We ran harmonic transition-state theory on rev-vdW-DF2 on NH3* + I* → NH2* + HI* on Al/Cu-terminated η2-CuAl(001) (b < c < a setting) (remark: this method missed its lab check on barriers; a lower minimum lies just before the saddle) and found that its log10 of the forward rate constant in site⁻¹ s⁻¹ at 200 °C and unit coverages is -5.4, its log10 of the forward rate constant in site⁻¹ s⁻¹ at 300 °C and unit coverages is -2.0 and its log10 of the forward rate constant in site⁻¹ s⁻¹ at 400 °C and unit coverages is 0.4. We ran harmonic transition-state theory on RPBE//rev-vdW-DF2 on the reaction Ir(C2H4)2(Cp)* → Ir(C2H4)(Cp)* + C2H4* on Ir(111) precovered with 5.0 O per nm² (1.61 nm² cell) (remark: may be too fast, as any rise to the separated fragments isn't counted; the reactant is unbound in this method, so this means little) and found that its log10(k_f/s⁻¹) at 200 °C is -1.3, its log10(k_f/s⁻¹) at 300 °C is 1.6 and its log10(k_f/s⁻¹) at 400 °C is 3.5. When the reaction CH3C* → CH2C* + H* on Al-terminated Ni2Al3(10-11) is calculated with harmonic transition-state theory on rev-vdW-DF2 (remark: this method missed its lab check on barriers), the log10(k_f/s⁻¹) at 200 °C is 0.2, the log10(k_f/s⁻¹) at 300 °C is 2.4, the log10(k_f/s⁻¹) at 400 °C is 3.9 and the log10 of the backward rate constant in site⁻¹ s⁻¹ at 300 °C and unit coverages is 4.6. When *Al(C2H5)2Cl → *Al(C2H5)2 + *Cl on the Al/Ru-terminated RuAl(110) facet is calculated with harmonic transition-state theory on rev-vdW-DF2 (remark: this method missed its lab check on barriers), the log10(k_f/s⁻¹) at 200 °C is 10.3, the log10(k_f/s⁻¹) at 300 °C is 10.8, the log10(k_f/s⁻¹) at 400 °C is 11.2, the log10 of the backward rate constant in site⁻¹ s⁻¹ at 300 °C and unit coverages is 11.2 and the log10 of the fraction of gas-phase collisions with the surface that lead to reaction at 300 °C is 0.0. When Al(C2H5)3I* → Al(C2H5)2I* + C2H5* on Al/Sc-terminated Al3Sc(111) is calculated with harmonic transition-state theory on rev-vdW-DF2 (remark: this method missed its lab check on barriers; the barrier may be far too high, as the top wasn't joined to the reactant; no saddle, as the path falls straight to the products), the log10(k_f/s⁻¹) at 200 °C is 6.4, the log10(k_f/s⁻¹) at 300 °C is 7.3 and the log10(k_f/s⁻¹) at 400 °C is 7.8. We ran harmonic transition-state theory on rev-vdW-DF2 on CH2C(O)CHC(CH2)O(a) → CH2C(O)CHC(CH)O(a) + H(a) on the Rh(100) facet (remark: this method missed its lab check on barriers) and found that its log10(k_f/s⁻¹) at 200 °C is 6.3, its log10(k_f/s⁻¹) at 300 °C is 7.6, its log10(k_f/s⁻¹) at 400 °C is 8.4 and its log10 of the backward rate constant in site⁻¹ s⁻¹ at 300 °C and unit coverages is 8.1. When the reaction Me-amd* + O* → CH3NC(CH3)NCH2* + OH* on Cu(111) (Me-amd: N,N'-dimethylacetamidinate) is calculated with harmonic transition-state theory on RPBE//rev-vdW-DF2, the log10 of the forward rate constant in site⁻¹ s⁻¹ at 200 °C and unit coverages is 3.5, the log10 of the forward rate constant in site⁻¹ s⁻¹ at 300 °C and unit coverages is 5.0, the log10 of the forward rate constant in site⁻¹ s⁻¹ at 400 °C and unit coverages is 6.1 and the log10 of the backward rate constant in site⁻¹ s⁻¹ at 300 °C and unit coverages is 7.1. We ran harmonic transition-state theory on RPBE//rev-vdW-DF2 on the reaction HfH(cyclo[CCHCHCHCH])CpCl* → HfH(cyclo[CCHCHCHCH])(Cp)* + Cl* on Hf/N-terminated HfN(100) and found that its log10(k_f/s⁻¹) at 200 °C is 9.5, its log10(k_f/s⁻¹) at 300 °C is 10.0, its log10(k_f/s⁻¹) at 400 °C is 10.4 and its log10 of the backward rate constant in site⁻¹ s⁻¹ at 300 °C and unit coverages is 8.1. We ran harmonic transition-state theory on r2SCAN+rVV10//rev-vdW-DF2 on the reaction SiH3CH3* → SiH2CH3* + H* on Si-terminated CoSi2(111) precovered with 4.0 (Cp) per nm² (1.49 nm² cell) (remark: the same calculation in rev-vdW-DF2 missed its lab check on clean surfaces' barriers; the layer has a lower arrangement that the search missed; the barrier may be too high, as the path starts above the reactants' lowest state; the saddle is mainly another motion than the bond's breaking) and found that its log10(k_f/s⁻¹) at 200 °C is -1.9, its log10(k_f/s⁻¹) at 300 °C is 0.4, its log10(k_f/s⁻¹) at 400 °C is 2.0 and its log10 of the reactive sticking coefficient at 300 °C, neglecting site blocking by the layer is -12.0. When the reaction Ru(dmpd)2* + O* → Ru(CH3C(CH2)CHC(CH2)CH2)(dmpd)* + OH* on Ru(10-15) precovered with 5.9 O per nm² (1.69 nm² cell, dmpd: 2,4-dimethylpentadienyl) is calculated with harmonic transition-state theory on optB88-vdW//rev-vdW-DF2 (remark: the same calculation in rev-vdW-DF2 missed its lab check on clean surfaces' barriers; the layer rearranges into a higher form than its reference, and a lower one may exist; the search may have missed a lower arrangement of the layer; may be too fast, as any rise to the separated fragments isn't counted), the log10 of the forward rate constant in site⁻¹ s⁻¹ at 200 °C and unit coverages is -0.3, the log10 of the forward rate constant in site⁻¹ s⁻¹ at 300 °C and unit coverages is 2.0 and the log10 of the forward rate constant in site⁻¹ s⁻¹ at 400 °C and unit coverages is 3.7. We ran harmonic transition-state theory on optB88-vdW//rev-vdW-DF2 on Cl transfer from adsorbed TiCl4 to the surface, leaving adsorbed TiCl3, on Si-terminated C54-TiSi2(111) already bearing 3.7 N(CH3)2 per square nanometer (simulation cell of 1.36 nm² in the surface plane) (remark: the same calculation in rev-vdW-DF2 missed its lab check on clean surfaces' barriers; the surface itself rearranges; the layer rearranges into a higher form than its reference, and a lower one may exist; may be too fast, as any rise to the separated fragments isn't counted) and found that its log10(k_f/s⁻¹) at 200 °C is -2.4, its log10(k_f/s⁻¹) at 300 °C is -0.1, its log10(k_f/s⁻¹) at 400 °C is 1.5 and its log10 of the reactive sticking coefficient at 300 °C, neglecting site blocking by the layer is -8.3. When the dissociation of adsorbed SiBr2 into adsorbed SiBr and Br on Mo/Si-terminated tetragonal MoSi2(110) is calculated with harmonic transition-state theory on r2SCAN+rVV10//rev-vdW-DF2 (remark: the same calculation in rev-vdW-DF2 missed its lab check on barriers), the log10(k_f/s⁻¹) at 200 °C is 8.7, the log10(k_f/s⁻¹) at 300 °C is 9.4, the log10(k_f/s⁻¹) at 400 °C is 9.9, the log10 of the backward rate constant in site⁻¹ s⁻¹ at 300 °C and unit coverages is 7.7 and the log10 of the fraction of gas-phase collisions with the surface that lead to reaction at 300 °C is 0.0. When the RhF6* → RhF5* + F* elementary reaction on Si-terminated MnP-type RhSi ((011) facet, axes b < a < c) with an I precoverage of 7.6 per nm² (simulation cell of 1.58 nm² in the surface plane) is calculated with harmonic transition-state theory on r2SCAN+rVV10//rev-vdW-DF2 (remark: the same calculation in rev-vdW-DF2 missed its lab check on clean surfaces' barriers; the layer rearranges into a higher form than its reference, and a lower one may exist; may be too fast, as any rise to the separated fragments isn't counted), the log10(k_f/s⁻¹) at 200 °C is 9.6, the log10(k_f/s⁻¹) at 300 °C is 10.2 and the log10(k_f/s⁻¹) at 400 °C is 10.5. When the dissociation of Hf(CH3)* into Hf(CH2)* and H* on the Si-terminated HfSi(210) surface (lattice parameters b < c < a) is calculated with harmonic transition-state theory on RPBE//rev-vdW-DF2, the log10(k_f/s⁻¹) at 200 °C is 2.9, the log10(k_f/s⁻¹) at 300 °C is 4.6, the log10(k_f/s⁻¹) at 400 °C is 5.9 and the log10 of the backward rate constant in site⁻¹ s⁻¹ at 300 °C and unit coverages is 8.5. We ran harmonic transition-state theory on optB88-vdW//rev-vdW-DF2 on the reaction Al(C2H5)3* → Al(C2H5)2* + C2H5* on Al-terminated Al3Ta(110) precovered with 5.0 C2H5 per nm² (1.4 nm² cell) (remark: the same calculation in rev-vdW-DF2 missed its lab check on clean surfaces' barriers; it may split as it lands; the layer rearranges into a higher form than its reference, and a lower one may exist; no saddle, and the path may rise further; may be too fast, as any rise to the separated fragments isn't counted) and found that its log10(k_f/s⁻¹) at 200 °C is -14.6, its log10(k_f/s⁻¹) at 300 °C is -10.6 and its log10(k_f/s⁻¹) at 400 °C is -7.8. We ran harmonic transition-state theory on r2SCAN+rVV10//rev-vdW-DF2 on the reaction Zr(CH3O)(MeCp)2(CH3)* → Zr(CH3O)(MeCp)(CH3)* + (MeCp)* on Al-terminated D023-ZrAl3(110) (remark: the same calculation in rev-vdW-DF2 missed its lab check on barriers; the saddle is mainly another motion than the bond's breaking) and found that its log10(k_f/s⁻¹) at 200 °C is 3.8, its log10(k_f/s⁻¹) at 300 °C is 5.5, its log10(k_f/s⁻¹) at 400 °C is 6.6, its log10 of the backward rate constant in site⁻¹ s⁻¹ at 300 °C and unit coverages is -2.7 and its log10 of the fraction of gas-phase collisions with the surface that lead to reaction at 300 °C is -2.7. We ran harmonic transition-state theory on RPBE//rev-vdW-DF2 on the reaction MoO2(acac)2* → MoO2(CH3C(O)CHC(CH2)O)(acac)* + H* on Mo(321) precovered with 7.8 O per nm² (1.67 nm² cell, acac: acetylacetonate) (remark: may be too fast, as any rise to the separated fragments isn't counted) and found that its log10(k_f/s⁻¹) at 200 °C is -3.8, its log10(k_f/s⁻¹) at 300 °C is -1.2, its log10(k_f/s⁻¹) at 400 °C is 0.6 and its log10 of the reactive sticking coefficient at 300 °C, neglecting site blocking by the layer is -15.0. We ran harmonic transition-state theory on rev-vdW-DF2 on the dissociation of adsorbed SiBr into adsorbed Br and adsorbed Si on the Si-terminated Mo5Si3(110) surface (remark: this method missed its lab check on barriers) and found that its log10(k_f/s⁻¹) at 200 °C is 4.7, its log10(k_f/s⁻¹) at 300 °C is 6.1, its log10(k_f/s⁻¹) at 400 °C is 7.1 and its log10 of the backward rate constant in site⁻¹ s⁻¹ at 300 °C and unit coverages is 3.9. When the reaction hfac* → CF2C(O)CHC(CF3)O* + F* on Al/Cu-terminated θ-CuAl2(101) (hfac: hexafluoroacetylacetonate) is calculated with harmonic transition-state theory on r2SCAN+rVV10//rev-vdW-DF2 (remark: the same calculation in rev-vdW-DF2 missed its lab check on barriers; the surface itself rearranges), the log10(k_f/s⁻¹) at 200 °C is 10.3, the log10(k_f/s⁻¹) at 300 °C is 10.8, the log10(k_f/s⁻¹) at 400 °C is 11.2 and the log10 of the backward rate constant in site⁻¹ s⁻¹ at 300 °C and unit coverages is -1.4. We ran harmonic transition-state theory on RPBE//rev-vdW-DF2 on the reaction Ni(CH2CHCH2)(Cp)* → Ni(Cp)* + CH2CHCH2* on Ni-terminated δ-Ni2Si(100) (axes b < a < c) precovered with 22.9 Ni per nm² (simulation cell of 1.05 nm² in the surface plane) (remark: an adsorbate's ring lies on the surface, and has nearly left its metal; an adsorbed state may be short-lived; the barrier may be too high, as the path starts above the reactants' lowest state; the program warned about an electronic state; no saddle was found on the path; may be too fast, as any rise to the separated fragments isn't counted) and found that its log10(k_f/s⁻¹) at 200 °C is 9.9, its log10(k_f/s⁻¹) at 300 °C is 10.5 and its log10(k_f/s⁻¹) at 400 °C is 11.0. When the reaction Si3H8* → SiH3SiHSiH3* + H* on Co/Si-terminated CoSi(100) precovered with 3.4 CO per nm² (1.17 nm² cell) is calculated with harmonic transition-state theory on optB88-vdW//rev-vdW-DF2 (remark: the same calculation in rev-vdW-DF2 missed its lab check on clean surfaces' barriers; it may split as it lands; the barrier may be too low, as DFT didn't follow the whole path), the log10(k_f/s⁻¹) at 200 °C is 12.5, the log10(k_f/s⁻¹) at 300 °C is 12.8 and the log10(k_f/s⁻¹) at 400 °C is 13.0. When the reaction AlH3(N(CH3)3)* → AlH2(N(CH3)3)* + H* on Al/Ni-terminated NiAl(110) precovered with 2.4 dmap per nm² (1.64 nm² cell, dmap: 1-dimethylamino-2-propoxide) is calculated with harmonic transition-state theory on optB88-vdW//rev-vdW-DF2 (remark: the same calculation in rev-vdW-DF2 missed its lab check on clean surfaces' barriers; the layer has a lower arrangement that the search missed; may be too fast, as any rise to the separated fragments isn't counted), the log10(k_f/s⁻¹) at 200 °C is 12.3, the log10(k_f/s⁻¹) at 300 °C is 12.5 and the log10(k_f/s⁻¹) at 400 °C is 12.7. When the surface reaction SiHCl3(ads) → SiCl3(ads) + H(ads) on Ni/Si-terminated NiSi(111) initially covered with 6.9 Cl adatoms per nm² (simulation cell of 1.16 nm² in the surface plane) is calculated with harmonic transition-state theory on r2SCAN+rVV10//rev-vdW-DF2 (remark: the same calculation in rev-vdW-DF2 missed its lab check on clean surfaces' barriers; the barrier may be too high, as the path starts above the reactants' lowest state; the layer rearranges into a higher form than its reference, and a lower one may exist; may be too fast, as any rise to the separated fragments isn't counted), the log10(k_f/s⁻¹) at 200 °C is 0.5, the log10(k_f/s⁻¹) at 300 °C is 2.5, the log10(k_f/s⁻¹) at 400 °C is 3.9 and the log10 of the reactive sticking coefficient at 300 °C, neglecting site blocking by the layer is -10.3. When the reaction Pt(CH3)3(Cp)* → Pt(CH2)(CH3)2(Cp)* + H* on Si-terminated PtSi(011) (axes b < a < c) precovered with 3.8 CH3 per nm² (simulation cell of 1.58 nm² in the surface plane) is calculated with harmonic transition-state theory on optB88-vdW//rev-vdW-DF2 (remark: the same calculation in rev-vdW-DF2 missed its lab check on clean surfaces' barriers; may be too fast, as any rise to the separated fragments isn't counted), the log10(k_f/s⁻¹) at 200 °C is -8.3, the log10(k_f/s⁻¹) at 300 °C is -4.4, the log10(k_f/s⁻¹) at 400 °C is -1.6 and the log10 of the reactive sticking coefficient at 300 °C, neglecting site blocking by the layer is -9.0. We ran harmonic transition-state theory on r2SCAN+rVV10//rev-vdW-DF2 on the reaction RuCl2(CO)3* → RuCl2(CO)2* + CO* on Ru/Si-terminated CsCl-type RuSi(110) precovered with 6.2 CH3 per nm² (simulation cell of 0.97 nm² in the surface plane) (remark: the same calculation in rev-vdW-DF2 missed its lab check on clean surfaces' barriers; the surface itself rearranges; the layer rearranges into a higher form than its reference, and a lower one may exist; an adsorbed state may be short-lived; may be too fast, as any rise to the separated fragments isn't counted) and found that its log10(k_f/s⁻¹) at 200 °C is 9.7, its log10(k_f/s⁻¹) at 300 °C is 10.2 and its log10(k_f/s⁻¹) at 400 °C is 10.6. When the reaction SiH4* + Cl* -> SiH3* + HCl* on silicon-terminated NiSi2(111) precovered with 9.5 Cl/nm² (simulation cell of 1.15 nm² in the surface plane) is calculated with harmonic transition-state theory on optB88-vdW//rev-vdW-DF2 (remark: the same calculation in rev-vdW-DF2 missed its lab check on clean surfaces' barriers; the surface itself rearranges; the barrier may be too high, as the path starts above the reactants' lowest state; the layer rearranges into a higher form than its reference, and a lower one may exist), the log10 of the forward rate constant in site⁻¹ s⁻¹ at 200 °C and unit coverages is -21.9, the log10 of the forward rate constant in site⁻¹ s⁻¹ at 300 °C and unit coverages is -16.3 and the log10 of the forward rate constant in site⁻¹ s⁻¹ at 400 °C and unit coverages is -12.4. When the reaction CCHCHCCO* → CCHCHC* + CO* on Pt(111) is calculated with harmonic transition-state theory on optB88-vdW//rev-vdW-DF2 (remark: the same calculation in rev-vdW-DF2 missed its lab check on barriers), the log10(k_f/s⁻¹) at 200 °C is 3.4, the log10(k_f/s⁻¹) at 300 °C is 5.1, the log10(k_f/s⁻¹) at 400 °C is 6.3 and the log10 of the backward rate constant in site⁻¹ s⁻¹ at 300 °C and unit coverages is -0.1. We ran harmonic transition-state theory on optB88-vdW//rev-vdW-DF2 on Rh(CH2CHCH2)(CO)2(ad) → Rh(CH2CHCH)(CO)2(ad) + H(ad) on Al/Rh-terminated RhAl(110) precovered with C2H5 at 4.0 × 10¹⁴ cm⁻² (simulation cell of 1.01 nm² in the surface plane) (remark: the same calculation in rev-vdW-DF2 missed its lab check on clean surfaces' barriers; the layer rearranges into a higher form than its reference, and a lower one may exist; the barrier may be too high, as the path starts above the reactants' lowest state; may be too fast, as any rise to the separated fragments isn't counted) and found that its log10(k_f/s⁻¹) at 200 °C is -2.6, its log10(k_f/s⁻¹) at 300 °C is 0.1 and its log10(k_f/s⁻¹) at 400 °C is 2.1. We ran harmonic transition-state theory on RPBE//rev-vdW-DF2 on H elimination from adsorbed cyclo[CH(SiH3)CHCHCHCH] to cyclo[CH(SiH2)CHCHCHCH]* and H* on the ZrSi2(021) surface terminated by Si (axes c < a < b) (remark: the barrier may be too low, as DFT didn't follow the whole path) and found that its log10(k_f/s⁻¹) at 200 °C is 5.3, its log10(k_f/s⁻¹) at 300 °C is 6.5, its log10(k_f/s⁻¹) at 400 °C is 7.3, its log10 of the backward rate constant in site⁻¹ s⁻¹ at 300 °C and unit coverages is 1.0 and its log10 of the fraction of gas-phase collisions with the surface that lead to reaction at 300 °C is -11.9.